Crystal & Space group & Case & Functional & Remark & Result & observed \\
\hline
Bi2 Ge2 Te1 & - & isolated sheet & GGA-PBEsol & - & electronic DOS in a window of about ±0.2 eV centered on the Fermi energy 0.557 states/eV per atom & - \\
Ir2Pd2GeSi3 & Pm & - & GGA-PBE & - & electronic DOS in a window of about ±0.2 eV centered on the Fermi energy 0.286 states/eV per atom & - \\
Co2NiCu & R3m & - & AM05 & - & electronic DOS in a window of about ±0.2 eV centered on the Fermi energy 0.883 states/eV per atom; average vF 3.222 10⁵ m/s; spin polarisation near the Fermi level -59.03 %; max. atomic spin moment ms 1.571 μ_B & - \\
Hf4TiB5 & Immm & - & GGA-PBEsol & - & electronic DOS in a window of about ±0.2 eV centered on the Fermi energy 0.555 states/eV per atom & - \\
ordered Sn₀.₁₂₅Ge₀.₈₇₅ & Cm & under biaxial strain of +1% in the (001) plane & GGA-PBE & - & electronic DOS in a window of about ±0.2 eV centered on the Fermi energy 0.053 states/eV per atom; strain energy per atom 1.724 meV/atom; mean in-plane stress (negative in compression) 1.058 GPa & - \\
ordered NiGe₀.₅Si₀.₅ & P2₁/m & - & r²SCAN & - & electronic DOS in a window of about ±0.2 eV centered on the Fermi energy 0.296 states/eV per atom & - \\
lithium bismuth vanadium oxide (Li₂BiVO₆) & P4/m & P = 6 GPa & optB88-vdW & doubtful & electronic DOS in a window of about ±0.2 eV centered on the Fermi energy 0.245 states/eV per atom & - \\
ordered Si₀.₅Ge₀.₅ & P6₃/mmc & - & GGA-PBE & - & electronic DOS in a window of about ±0.2 eV centered on the Fermi energy 0.371 states/eV per atom; Voigt–Reuss–Hill shear modulus 26.58 GPa; Young's modulus (Voigt–Reuss–Hill average) 71.05 GPa; ΔE (vs. Imm2 phase) 325.5 meV/atom & - \\
LaNi2Ge2 & I4/mmm & - & LDA & - & electronic DOS in a window of about ±0.2 eV centered on the Fermi energy 0.833 states/eV per atom & - \\
molybdenum rhenium sulfide (MoReS₄) & P6̄m2 & - & PW91 & - & electronic DOS in a window of about ±0.2 eV centered on the Fermi energy 0.619 states/eV per atom & - \\
W₅Mo₂ intermetallic & C2/m & under biaxial strain of -2.4% in the (010) plane & GGA-PBE & - & electronic DOS in a window of about ±0.2 eV centered on the Fermi energy 0.503 states/eV per atom; strain energy per atom 30.22 meV/atom; mean in-plane stress (negative in compression) -13.38 GPa & - \\
ordered Ga₀.₅Al₀.₅Bi & R3m & - & GGA-PBE & doubtful & electronic DOS in a window of about ±0.2 eV centered on the Fermi energy 0.062 states/eV per atom & - \\
ordered In₀.₅Al₀.₅P₀.₅Sb₀.₅ & P3m1 & - & rSCAN & - & electronic DOS in a window of about ±0.2 eV centered on the Fermi energy 0.037 states/eV per atom & - \\
Al₂Cu intermetallic & P3̄m1 & - & GGA-PBE & - & electronic DOS in a window of about ±0.2 eV centered on the Fermi energy 0.248 states/eV per atom & - \\
copper cobalt nitride (Cu₃CoN) & R3m & - & GGA-PBE & - & electronic DOS in a window of about ±0.2 eV centered on the Fermi energy 0.712 states/eV per atom; spin polarisation near the Fermi level -18.69 %; max. atomic spin moment ms 0.484 μ_B & - \\
C2 Ge3 & Imm2 & P = 16 GPa & GFN1-xTB (tight binding) & - & electronic DOS in a window of about ±0.2 eV centered on the Fermi energy 0.103 states/eV per atom & - \\
CoCu & Cmmm & at 20 GPa & vdW-DF-cx & - & electronic DOS in a window of about ±0.2 eV centered on the Fermi energy 1.015 states/eV per atom; average vF 3.118 10⁵ m/s; spin polarisation near the Fermi level -64.39 %; max. atomic spin moment ms 1.472 μ_B & - \\
Fe₂PtNi intermetallic & Pmm2 & under biaxial strain of -1% in the (010) plane & LDA & - & electronic DOS in a window of about ±0.2 eV centered on the Fermi energy 0.898 states/eV per atom; average vF 2.916 10⁵ m/s; spin polarisation near the Fermi level -27.05 %; max. atomic spin moment ms 2.571 μ_B; strain energy per atom 3.622 meV/atom; mean in-plane stress (negative in compression) -5.010 GPa & - \\
ZrTi2N2O & I4mm & +0.5% biaxial strain in the (100) plane & GGA-PBE & - & electronic DOS in a window of about ±0.2 eV centered on the Fermi energy 0.527 states/eV per atom & - \\
WC-type NbN & P-6m2 & +3% uniaxial strain along [1-100], other dimensions held & PBE+SOC & - & electronic DOS in a window of about ±0.2 eV centered on the Fermi energy 0.117 states/eV per atom & - \\
indium aluminum oxide (InAlO₃) & Pm3̄m & - & GGA-PBEsol & - & electronic DOS in a window of about ±0.2 eV centered on the Fermi energy 0.260 states/eV per atom; Voigt–Reuss–Hill shear modulus 89.57 GPa; Young's modulus (Voigt–Reuss–Hill average) 233.1 GPa; elastic constant C11 298.5 GPa; elastic constant C12 143.9 GPa; elastic constant C44 98.83 GPa & - \\
strontium tin silicide (SrSn₂Si₂) & P3̄m1 & - & r²SCAN & - & electronic DOS in a window of about ±0.2 eV centered on the Fermi energy 0.236 states/eV per atom & - \\
C1 Ge3 Ti4 & Pm & - & GGA-PBEsol & - & electronic DOS in a window of about ±0.2 eV centered on the Fermi energy 0.531 states/eV per atom & - \\
barium arsenide (BaAs₂) & P6/mmm & - & GGA-PBE & - & electronic DOS in a window of about ±0.2 eV centered on the Fermi energy 0.487 states/eV per atom & - \\
CoCuAl₄ intermetallic & P4/mmm & - & TPSS & - & electronic DOS in a window of about ±0.2 eV centered on the Fermi energy 0.505 states/eV per atom & - \\
LiScZr₂ intermetallic & Pmm2 & P = 6 GPa & GGA-PBE & - & electronic DOS in a window of about ±0.2 eV centered on the Fermi energy 1.112 states/eV per atom & - \\
ZrHg₃ intermetallic & Pm3̄m & - & SCAN & - & electronic DOS in a window of about ±0.2 eV centered on the Fermi energy 0.802 states/eV per atom & - \\
copper sulfide (CuS) & F4̄3m & - & rev-vdW-DF2 & - & electronic DOS in a window of about ±0.2 eV centered on the Fermi energy 0.831 states/eV per atom; average vF 4.885 10⁵ m/s; ΔE (vs. P63/mmc phase) 15.79 meV/atom & - \\
Mn₃Ir intermetallic & P6₃/mmc & - & r2SCAN+rVV10 & - & electronic DOS in a window of about ±0.2 eV centered on the Fermi energy 1.028 states/eV per atom & - \\
MnFe₂ intermetallic & P3̄m1 & -4.5% biaxial strain in (0001), no Poisson relaxation & GGA-PBE & - & electronic DOS in a window of about ±0.2 eV centered on the Fermi energy 1.417 states/eV per atom; average vF 3.335 10⁵ m/s; strain energy per atom 106.6 meV/atom; mean in-plane stress (negative in compression) -42.83 GPa & - \\
hafnium ruthenium silicide (HfRuSi) & F4̄3m & P = 16 GPa & GGA-PBE & - & electronic DOS in a window of about ±0.2 eV centered on the Fermi energy 1.223 states/eV per atom; average vF 3.171 10⁵ m/s & - \\
fcc Ni & - & - & GGA-PBE & - & electronic DOS in a window of about ±0.2 eV centered on the Fermi energy 1.698 states/eV per atom; average vF 2.772 10⁵ m/s; spin polarisation near the Fermi level -79.83 %; Voigt–Reuss–Hill shear modulus 93.45 GPa; Young's modulus (Voigt–Reuss–Hill average) 241.9 GPa; elastic constant C11 273.9 GPa & shear modulus = 75.8 GPa (293 K), Young's modulus = 207 GPa (bulk), C11 = 247 GPa (fcc) \\